Hf$_{2}$Fe$_{3}$Ru (P6$_{3}$/mmc) by r²SCAN → volume 14.9 Å³/atom
Pb$_{2}$CrCl$_{6}$ (P2$_{1}$/c) by r2SCAN+U+rVV10 → sizes of spin moments (with spin-orbit coupling, Cr) 3.45 μB